Calculated properties

With DFT (LDA), we obtain for 1T-TiSe2 a N(E) within ~0.2 eV of E_F of 0.330 states/eV per atom and a Fermi velocity averaged over the Fermi surface of 4.270 10⁵ m/s.